Simulation summary

At the hybrid DFT (HSE06) level, an O vacancy with added H and OH near the interface of SiO2 on Si0.5Ge0.5(001) strained to Si (0.3 Å into the Si0.5Ge0.5 from interface 1) (remark: one site in one model; a lower structure may be missing; not checked against measurements) shows a passivation reaction energy (negative if exothermic) exchanging atoms with H2 molecules and O2 molecules at a Fermi level at mid-gap of Si0.5Ge0.5 of -3.78 eV and a passivation reaction energy (negative if exothermic) from H2O (Fermi level at mid-gap of Si0.5Ge0.5) of -1.17 eV.